{"compound": "Se4TaTl3", "space_group": "#217", "method": "PET-MAD-S 1.6 (machine-learned potential)", "volume [Å³ per atom]": 31.7}
{"compound": "CdFeIrPb", "space_group": "#99", "method": "PBEsol", "volume [Å³ per atom]": 17.2}